Simulation summary

Tl2Hg3S4 (C2/c) was studied in DEVSIM, from AMSET on HSE06's bands, where its on-current of the n-type transistor equals 370 μA/μm.